Calculated properties

PBE0-D3(BJ)//ωB97X-D3(BJ) run on gaseous OsF2⁺, sextet, cation of: osmium difluoride (remark: the doublet is spin-contaminated, so the true gap may differ much) finished: sextet-to-doublet electronic energy change = 0.73 eV
r2SCAN-D4//ωB97X-D3(BJ) run on gaseous Mo(EtCp), name: (ethylcyclopentadienyl)molybdenum finished: sextet-to-doublet electronic energy change = 0.43 eV, ΔE_elec (quartet − sextet) = 0.26 eV
B2GP-PLYP-D3(BJ)//ωB97X-D3(BJ) run on gaseous Mo(OAc)2⁻, sextet, anion of: bis(acetato)molybdenum (remark: the doublet is spin-contaminated, so the true gap may differ much; a ground state's spin is unsure) finished: sextet-to-doublet electronic energy change = 0.58 eV
B2GP-PLYP-D3(BJ)//ωB97X-D3(BJ) run on gaseous MoCl(NCMe), name: (acetonitrile)chloromolybdenum (remark: the doublet is spin-contaminated, so the true gap may differ much; a ground state's spin is unsure) finished: sextet-to-doublet electronic energy change = 0.47 eV
B2GP-PLYP-D3(BJ)//ωB97X-D3(BJ) run on gaseous MoCpH⁻, sextet, anion of: (cyclopentadienyl)hydridomolybdenum finished: sextet-to-doublet electronic energy change = 0.07 eV, ΔE_elec (quartet − sextet) = 0.29 eV
r2SCAN-D4//ωB97X-D3(BJ) run on gaseous OsO⁺, sextet, cation of: osmium monoxide (remark: the doublet is spin-contaminated, so the true gap may differ much; a ground state's spin is unsure) finished: sextet-to-doublet electronic energy change = 0.41 eV
PBE0-D3(BJ)//ωB97X-D3(BJ) run on gaseous MoF(OH)⁻, sextet, anion of: fluoro(hydroxo)molybdenum (remark: the doublet is spin-contaminated, so the true gap may differ much; a ground state's spin is unsure) finished: sextet-to-doublet electronic energy change = 0.71 eV
B2GP-PLYP-D3(BJ)//ωB97X-D3(BJ) run on gaseous Mo(iPrCp), name: (isopropylcyclopentadienyl)molybdenum finished: sextet-to-doublet electronic energy change = 0.11 eV, ΔE_elec (quartet − sextet) = 0.10 eV